According to r2SCAN+U and HSE06, MgMn2SnO6 (space group R3) has a maximum longitudinal piezoelectric coefficient e33* of 0.59 C m⁻², a maximum longitudinal piezoelectric coefficient d33* of 3.6 pC/N, a max. piezo charge constant d (shear mode) of 7.4 pC/N, a magnitude of dh of 1.6 pC/N, a max. longitudinal piezo voltage constant g of 27.6 mV m/N and a largest squared electromechanical coupling coefficient for thickness vibration of 0.9 %.
At the HSE06 + SOC level, electrons in the conduction band of defect chalcopyrite zinc indium telluride shows a Seebeck coefficient (1e+18 cm⁻³ doping, 300 K) of -261 μV K⁻¹, a Seebeck coefficient (1e+19 cm⁻³ doping, 300 K) of -129 μV K⁻¹, a Seebeck coefficient (1e+20 cm⁻³ doping, 300 K) of -83 μV K⁻¹ and a Seebeck coefficient (1e+21 cm⁻³ doping, 300 K) of -41 μV K⁻¹.